Computed values

compound & case & method & remark & result \\
\hline
β-Si3N4(0001) with 6.0 NH2 and 6.0 NH per nm² & reaction N-H* + N-Zr(NMe2)3* → (N)2Zr(NMe2)2* + HNMe2 (later ligand exchange; following N-H* + Zr(NMe2)4 → N-Zr(NMe2)3* + HNMe2; the grafted Zr is bonded to one NH and one NH2 of the surface), 1.50 nm² cell & RPBE//r2SCAN+rVV10 & not checked against measurements & ΔEr (to separated products, best site found) -0.47 eV \\
Al–I bond scission in adsorbed Al(N(CH3)2)I on Al-terminated D023-ZrAl3(110), giving Al(N(CH3)2)* + I* & - & optB88-vdW//rev-vdW-DF2 & this method puts whole depositions too far uphill & energy change of the surface reaction, each species adsorbed on its own 0.36 eV \\